Computed values

Formula, Space group, Case, Method, Remark, Result
YAl2N3, Cmc21, "(110) facet, 15.0 Å thick film", rev-vdW-DF2, doubtful: it includes the strain energy of another functional's geometry, specific surface energy 1.83 J/m^2
ordered Zr0.5Ti0.5O2, I-4m2, "point defect Ta_Ti, (001)-oriented, in-plane biaxial strain of -1%, 1 of 5 sites doped", r2SCAN, doubtful: it includes the strain energy of another functional's geometry, substitutional energy 0.93 eV
Au2InSb, P21/m, -, PET-MAD-S 1.6 (machine-learned potential), -, mean atomic volume 22.3 A^3/atom
SrAg4As2, R-3m, "(10-11) facet, 11.8 Å thick film", PBE, -, average nearest-neighbor distance 2.714 angstrom; geometric slab thickness excluding atomic radii 11.22 angstrom; minimum interatomic distance 2.587 angstrom